Simulation summary

r2SCAN predicts that Sr2MgWO6 (space group I4/m) has a Frohlich mass (hole) of 2.9 m_e and a Frohlich mass (electron) of 1.6 m_e.
r2SCAN predicts that MgZn2O3 (space group Cc) has a Frohlich mass (hole) of 2.9 m_e and a Frohlich mass (electron) of 0.27 m_e.
r2SCAN predicts that Ca2CdAs2 (space group Cmc21) has a Frohlich mass (hole) of 0.43 m_e and a Frohlich mass (electron) of 0.16 m_e.
r2SCAN gives La3CuSnSe7 (space group P6_3) a Frohlich mass (hole) of 1.0 m_e and a Frohlich mass (electron) of 0.74 m_e.